First-principles data

## Mg₄TaNbN₆ [No. 8]
r²SCAN results
minimum first-shell distance around Nb: 1.897 Å
distance from niobium to the furthest atom in its first coordination sphere: 2.013 Å

## ScNbO4 [C2/m]
HSE06 results
minimum first-shell distance around Nb: 1.791 Å
distance from niobium to the furthest atom in its first coordination sphere: 2.310 Å

## double perovskite LiLa₂NbO₆
r²SCAN results
minimum first-shell distance around Nb: 1.984 Å
distance from niobium to the furthest atom in its first coordination sphere: 1.997 Å